r2SCAN run on Sc4C2As (space group Cmcm, orthorhombic), (100) slab, terminated by Sc4C2As over Sc4C2As finished: outer atoms move out from slab middle (C) = -0.37 Å, outer atoms move out from slab middle (As) = 0.16 Å
r2SCAN run on MgAlO(PO4) (space group P21/c), (010) surface, ending in O over O and AlO finished: outer atoms move out from slab middle (O) = 0.05 Å
r2SCAN+rVV10 run on Hg4TeS3 (space group Pmn21), (010) surface, ending in Hg2S2 over Hg finished: outer atoms move out from slab middle (S) = 0.14 Å, outer atoms move out from slab middle (Hg) = -0.64 Å
r2SCAN run on Sc6O (space group P-31m, trigonal), (0001) slab, terminated by half a plane of O over 3 Sc finished: outer atoms move out from slab middle (O) = -0.36 Å